Computed values

a regular silicon-silicon bond near the interface of SiO₂ on Si₀.₅Ge₀.₅(001) biaxially strained to match silicon (1.6 Å into the Si0.5Ge0.5 from interface 1, total charge 0, reaction: Si-Si + NH3 → Si-NH2 + H-Si) was studied in HISS (remark: one path at one site in one model; the bonds that change differ from those named; an end point may not be fully relaxed; not checked against measurements), where its energy of the transition state relative to the neutral site alone and NH3 in the gas equals 3.15 eV and its energy of the final state relative to the neutral site alone and NH3 in the gas equals 1.25 eV.